crystal; case; method; remark; core-level Al 2p binding energy (from the Fermi level, calibrated to one measured line) [eV]
monoclinic-phase HfO2(001) capacitor with Ti3AlC(001) electrodes; "Al atom (bonded to 8 Ti at 2.65 to 2.81 Å and 1 Y at 3.41 Å; bonded to the added Y; 0.3 Å into the electrode from the electrode's outer plane) at Y on Hf's site (2.9 Å into the monoclinic HfO2(001) from the electrode's outer plane) in a stack"; r²SCAN ΔSCF; "atoms' shifts narrowly missed their lab check; one small model of the interface; the stack's own moments are left out"; 71.48